Computed values

* bare Si(001)-2×1 in a supercell containing four dimers, neutral N atom on Si's site, 1.18 nm² cell: RPBE//r2SCAN+rVV10 (remark: r2SCAN+rVV10 missed its lab check; includes a rearrangement of the surface; the dopant has lost some of that site's bonds) layer-9-to-layer-2 segregation energy, negative values favour segregation -1.13 eV